{"formula": "B3N2As", "sg": "R32, no. 155", "xc": "GFN1-xTB (tight binding)", "remark": "doubtful: it relaxed to a cell whose proportions differ from the given one's by over 8%", "compression modulus [GPa]": 75}
{"formula": "PtIrNi2Al4", "sg": "Pmm2, no. 25", "xc": "MACE-MPA-0 (machine-learned potential)", "compression modulus [GPa]": 194}